Simulation summary

GGA-PBEsol gives Mg2Zn3O5 (No. 160) (at 1.5 GPa) a hole effective mass (harmonic mean over directions) of 0.800 m_0.

GGA-PBEsol predicts that Ag3LiS2 (No. 72) has a hole effective mass (harmonic mean over directions) of 0.475 m_0.

GGA-PBE predicts that Cd3HgS3Se (No. 156) (remark: doubtful: the gap is so narrow that the bands may be inverted) has a hole effective mass (harmonic mean over directions) of 0.146 m_0.

r²SCAN predicts that YSc2Ga2N5 (Imm2) has a hole effective mass (harmonic mean over directions) of 0.440 m_0.

GGA-PBE predicts that GaAlS3 (Cc) (+1.5% biaxial strain in the (001) plane, other dimensions held) has a hole effective mass (harmonic mean over directions) of 1.518 m_0.

GGA-PBE predicts that MgGaAlO4 (No. 74) has a hole effective mass (harmonic mean over directions) of 1.691 m_0.

GGA-PBE predicts that cubic strontium tin oxide (remark: doubtful) has a hole effective mass (harmonic mean over directions) of 1.033 m_0.

GGA-PBEsol predicts that InNbO2S2 (P21) has a hole effective mass (harmonic mean over directions) of 1.511 m_0, a polycrystalline shear modulus in the Voigt-Reuss-Hill approximation of 37.83 GPa, an aggregate Young's modulus Y (VRH) of 96.57 GPa, a Poisson's ratio νH in the Hill approximation of 0.276 and an aggregate compressional wave velocity VP of 4.787 km/s.

GGA-PBEsol predicts that ZnS (P63mc) (+3% biaxial strain in the (0001) plane, other dimensions held) has a hole effective mass (harmonic mean over directions) of 0.360 m_0, a strain energy of 17.79 meV atom⁻¹ and an average in-plane normal stress (+ tensile, − compressive) of 4.955 GPa. As measured, unstrained ZnS (phase not stated) has a hole mass of 0.57 m_e (average weighted mass).

GGA-PBEsol gives Sc3InAlN5 (No. 160) (biaxial ε∥ = +2%, (0001) plane) a hole effective mass (harmonic mean over directions) of 0.596 m_0, a strain energy of 12.51 meV atom⁻¹ and an average in-plane normal stress (+ tensile, − compressive) of 9.118 GPa.

GGA-PBEsol predicts that B2TaNbO8 (No. 119) has a hole effective mass (harmonic mean over directions) of 1.817 m_0.

r²SCAN predicts that InGa5P6 (No. 156) (+1.8% shear, axes [1-100] and [11-20]) has a hole effective mass (harmonic mean over directions) of 0.341 m_0, a strain energy of 1.165 meV atom⁻¹ and a shear stress τ of 0.939 GPa.

PBE+U gives cubic hafnium dioxide a hole effective mass (harmonic mean over directions) of 0.716 m_0.

vdW-DF-cx gives BST 50/50 (No. 123) (+4.5% shear, axes [110] and [001]) a hole effective mass (harmonic mean over directions) of 1.148 m_0.

GGA-PBE gives Zr2GeSiO8 (No. 82) (biaxial ε∥ = +2%, (100) plane) a hole effective mass (harmonic mean over directions) of 1.488 m_0, a strain energy of 7.774 meV atom⁻¹ and an average in-plane normal stress (+ tensile, − compressive) of 6.052 GPa.

r²SCAN predicts that CuInW2O8 (No. 3) (remark: doubtful) has a hole effective mass (harmonic mean over directions) of 2.810 m_0.